First-principles data

Sc2PdZn in P4/mmm by r²SCAN -> energy width ΔE of the hyperbolic window 0.00 eV, average interband contribution to Im(ε) in the 800–2500 nm range 24
HfTi4Al in Cmmm by r²SCAN -> energy width ΔE of the hyperbolic window 0.00 eV, average interband contribution to Im(ε) in the 800–2500 nm range 49
BaMg4In8 in I4/mmm by r²SCAN -> energy width ΔE of the hyperbolic window 0.00 eV, average interband contribution to Im(ε) in the 800–2500 nm range 59
Al3 Au1 Sr1 in I4mm by r²SCAN -> energy width ΔE of the hyperbolic window 0.00 eV, average interband contribution to Im(ε) in the 800–2500 nm range 25
Ga3 Ge4 Sr2 in Cmce by r²SCAN -> energy width ΔE of the hyperbolic window 0.00 eV, average interband contribution to Im(ε) in the 800–2500 nm range 48
La4 N5 Zr1 in I4 by r²SCAN -> energy width ΔE of the hyperbolic window 0.00 eV, average interband contribution to Im(ε) in the 800–2500 nm range 2.7
Pd3 Rh1 Ti4 in P4/mmm by r²SCAN -> energy width ΔE of the hyperbolic window 0.00 eV, average interband contribution to Im(ε) in the 800–2500 nm range 43
O2 Te1 V1 in C2/m by r2SCAN+U -> energy width ΔE of the hyperbolic window 2.22 eV, average interband contribution to Im(ε) in the 800–2500 nm range 18
Ag1 Cu3 in C2/c by r²SCAN -> energy width ΔE of the hyperbolic window 0.00 eV, average interband contribution to Im(ε) in the 800–2500 nm range 3.6
Al2 La3 Sr1 in Pmc2$_1$ by r²SCAN -> energy width ΔE of the hyperbolic window 0.00 eV, average interband contribution to Im(ε) in the 800–2500 nm range 37
Mg2 Pd3 Sc1 in Cmmm by r²SCAN -> energy width ΔE of the hyperbolic window 0.00 eV, average interband contribution to Im(ε) in the 800–2500 nm range 32
AlB2-type yttrium diboride by r²SCAN -> energy width ΔE of the hyperbolic window 0.00 eV, average interband contribution to Im(ε) in the 800–2500 nm range 1.2
Ga6 In1 Zn2 in C2/m by r²SCAN -> energy width ΔE of the hyperbolic window 0.00 eV, average interband contribution to Im(ε) in the 800–2500 nm range 88
C4 Hf1 Zr5 in C2/m by r²SCAN -> energy width ΔE of the hyperbolic window 0.00 eV, average interband contribution to Im(ε) in the 800–2500 nm range 30
Ga1 Mo3 Ti4 in Pmmm by r²SCAN -> energy width ΔE of the hyperbolic window 0.00 eV, average interband contribution to Im(ε) in the 800–2500 nm range 52
Ca5 Y1 Zn6 in Cmmm by r²SCAN -> energy width ΔE of the hyperbolic window 0.00 eV, average interband contribution to Im(ε) in the 800–2500 nm range 22
In2 Pt2 Rh1 Y3 Zn1 in Amm2 by r²SCAN -> energy width ΔE of the hyperbolic window 0.00 eV, average interband contribution to Im(ε) in the 800–2500 nm range 36
In1 La6 Mg5 in Cmmm by r²SCAN -> energy width ΔE of the hyperbolic window 0.00 eV, average interband contribution to Im(ε) in the 800–2500 nm range 31
Bi1 Sc5 Zn2 in I4/mcm by r²SCAN -> energy width ΔE of the hyperbolic window 0.00 eV, average interband contribution to Im(ε) in the 800–2500 nm range 38
Ba3Nb2O5S2 in I4/mmm by r²SCAN -> energy width ΔE of the hyperbolic window 0.61 eV, average interband contribution to Im(ε) in the 800–2500 nm range 6.5
Au1 Ca1 Ga1 Y1 in P4mm by r²SCAN -> energy width ΔE of the hyperbolic window 0.00 eV, average interband contribution to Im(ε) in the 800–2500 nm range 45
Ni1 Pt3 Si4 Sr2 in P$\bar{4}$m2 by r²SCAN -> energy width ΔE of the hyperbolic window 0.00 eV, average interband contribution to Im(ε) in the 800–2500 nm range 39
Pd5 Ti4 Zn1 in P4/mmm by r²SCAN -> energy width ΔE of the hyperbolic window 0.00 eV, average interband contribution to Im(ε) in the 800–2500 nm range 39
Li8SrCd4 in I4/mmm by r²SCAN -> energy width ΔE of the hyperbolic window 0.00 eV, average interband contribution to Im(ε) in the 800–2500 nm range 24